At the r2SCAN meta-GGA level, hexagonal HfNbCAs (space group P6₃mc, hexagonal) shows an unsigned quadrupole coupling constant (QCC) of Nb of 17.1 MHz, a max. NQR freq. (Nb) of 2.84 MHz, a principal component of the electric field gradient at the carbon site of 0.12 ×10²¹ V/m², an asymmetry parameter η of the C EFG tensor of 0.00, a principal component of the electric field gradient at the arsenic site of -3.97 ×10²¹ V/m² and an asymmetry parameter η of the As EFG tensor of 0.00. At the r2SCAN meta-GGA level, La3Y (space group Cmmm) shows a La 5d PDOS per atom integrated over occupied states of 2.4, an occupied La 5d band centre relative to EF of -0.93 eV, a La 4f PDOS per atom integrated over occupied states of 0.1, an occupied La 4f band centre relative to EF of -0.56 eV, an Y 4d PDOS per atom integrated over occupied states of 1.8 and an occupied Y 4d band centre relative to EF of -0.84 eV.